- LaLuO3 (lanthanum lutetium oxide) [#156]: DFT-PBE (remark: doubtful) directional harmonic mean hole mass ⟨1/m_h*⟩⁻¹ 1.177 m₀